Calculated properties

formula, symmetry, method, result
In3Cu4Ca2, Cmce, r2SCAN, states at the Fermi level per eV per atom of its element (Ca 3d) 0.36; states at the Fermi level per eV per atom of its element (Cu 3d) 0.090; states at the Fermi level per eV per atom of its element (In 5s) 0.052; states at the Fermi level per eV per atom of its element (In 5p) 0.54
LaAgAuGe2, I-4m2, r2SCAN, unscreened plasma energy of free electrons 4.46 eV; lowest plasmon 12.91 eV; sunlight absorbed by an opaque piece 45 %; daylight through a 10 nm film 27 %; width of hyperbolic range 0.00 eV; mean interband ε2 from 800 to 2500 nm 30
HgAgBrF2, P21/m, r2SCAN with spin–orbit coupling, valence spin splitting 0.00 meV; valence spin splitting coefficient α 0.00 eV Å; conduction spin splitting 0.00 meV; conduction spin splitting coefficient α 0.00 eV Å
Rh6ULi5, Cmmm, r2SCAN, states at Fermi level with spin-orbit coupling 0.48 per eV per atom
Ba2CrZrO6, I4/mmm, r2SCAN+U, magnetic moment 0.00 μB per atom
RbPbBr2Cl, I4/mcm, r2SCAN+rVV10, hole mass (in the ab plane) 0.30 m_e; hole mass (along c) 0.28 m_e
TcCdCl6, P-31m, r2SCAN+rVV10, field gradient Vzz (Cd) -4.28 ×10²¹ V/m²; field gradient's asymmetry (Cd) 0.01; field gradient Vzz (Tc) 1.18 ×10²¹ V/m²; field gradient's asymmetry (Tc) 0.03; quadrupole coupling size (Tc) 3.70 MHz; highest NQR line (Tc) 0.616 MHz
AlAg3F8, P1, r2SCAN, theoretical band gap 0.00 eV